DFT results

La0.5Y0.5AlO3/Ba0.5Sr0.5TiO3 on Ba0.5Sr0.5GeO3(001) by a dielectric-dependent hybrid+SOC (remark: this method failed a lab check: barrier for electrons) => electron barrier from the first layer into the second -2.785 eV
Immm Nb3B4(001) on R-3m PdCoO2(01-15) by r2SCAN+rVV10 => work of separation 4.09 J/m², shortest distance across 2.13 Å, contact potential -0.09 eV
NbN(100) contact to 1L-MoSSe (S side down) by r2SCAN+rVV10 => unrelaxed work of separation 1.353 J/m², spacing 2.686 Å, work function of the contact 3.202 eV, change of vacuum level on adding the sheet 0.870 eV
GeH on Mo0.75W0.25Te2 by r2SCAN+rVV10 with HSE06 band edges => electron barrier from the lower sheet into the upper 0.501 eV